DFT results

ωB97M-V//ωB97X-D3(BJ) predicts that HfOF⁻ formation by gas-phase elimination of atomic F from HfOF$_2$⁻ (remark: not checked against measurements) has an energy of dissociation at 0 K of 6.33 eV. rev-vdW-DF2 predicts that cyclo[C(CCH$_2$)CCHCHCH]* → cyclo[C(CCH)CCHCHCH]* + H* on Ni/Si-terminated NiSi(111) has a C–H distance in the transition state, breaking bond of 1.83 Å, a ν‡ (magnitude of the imaginary frequency, fixed slab) of 624 cm^-1, a net QTAIM charge on the adsorbate in the transition state of -2.77 e and a change in forward activation energy on including zero-point energy of -0.16 eV.